First-principles data

Co$_2$PtAl$_3$ [#123] by TPSS (remark: doubtful: it includes the strain energy of another functional's geometry) -> ΔE$_f$ -0.71 eV/atom
InB$_3$N$_3$As [#160] by LDA (remark: doubtful: it includes the strain energy of another functional's geometry) -> ΔE$_f$ -0.22 eV/atom